First-principles data

formula	space group	system	theory	remark	isotropic ²⁹Si hyperfine coupling a [MHz]	axial ²⁹Si hyperfine coupling b (A∥ = a + 2b) [MHz]
α-quartz SiO₂	#154	Si-site Al next to Li in an interstitial position, charge +1, spin 1/2, about C1 symmetry, nucleus: Si with 4 O at 1.59 to 1.69 Å, 1.69 Å from the atom with the most spin	DD-PBE0 on HSE06 geometries	HSE06, which gave the structure, may spread the hole too far; the isotropic part lacks core polarization	30.3	0.65
4H-SiC	#186	Si-site Ca, 4H polytype, charge -1, spin 1/2, on the quasi-cubic site of Si, about Cs symmetry, nucleus: Si with 4 C at 1.85 to 1.89 Å, 4.44 Å from the atom with the most spin, mean of 2 alike	DD-PBE0 on HSE06 geometries	rough, as it's sensitive to the k-mesh; the isotropic part lacks core polarization	-1.52	-2.53
Si	-	substitutional Se dopant next to a substitutional Se dopant, charge +1, spin 1/2, about D3d symmetry, nucleus: Si with 4 Si at 2.35 to 2.36 Å, 3.86 Å from the atom with the most spin, mean of 6 alike	PBEsol on HSE06 geometries	probably depends on the cell's size; sensitive to the k-mesh; the isotropic part lacks core polarization	-13.5	-0.30
sinoite (Si₂N₂O)	-	Si-site Cr, charge 0, spin 1, about C1 symmetry, nucleus: Si with 1 O at 1.62 Å and 3 N at 1.71 to 1.73 Å, 2.98 Å from the atom with the most spin, mean of 3 alike	r²SCAN on HSE06 geometries	the isotropic part lacks core polarization	-11.8	-1.02
hafnon (HfSiO₄)	-	Hf-site Ni, charge 0, spin 1, about C1 symmetry, nucleus: Si with 4 O at 1.61 to 1.64 Å, 3.58 Å from the atom with the most spin	r²SCAN on HSE06 geometries	the isotropic part lacks core polarization	-6.09	-0.81
zinc-blende SiGe	F-43m	interstitial Mn, an ordered alloy, charge +1, spin 2, about C3v symmetry, nucleus: Si with 1 Mn at 2.40 Å and 4 Ge at 2.40 to 2.47 Å, 2.4 Å from the atom with the most spin	r²SCAN on HSE06 geometries	the isotropic part lacks core polarization	14.4	1.53
ZrSiO4	I41/amd	Y on Zr's site, charge 0, spin 1/2, about C1 symmetry, nucleus: Si with 4 O at 1.60 to 1.66 Å, 1.66 Å from the atom with the most spin	PBEsol on HSE06 geometries	the defect's images may have set the spin's place; the isotropic part lacks core polarization	16.8	-0.60
beta-Si₃N₄	-	Si-site Os, charge +2, spin 1, about Cs symmetry, nucleus: Si with 4 N at 1.70 to 1.79 Å, 3.17 Å from the atom with the most spin	r²SCAN on HSE06 geometries	the ground state is unsure; the isotropic part lacks core polarization	-3.30	-0.91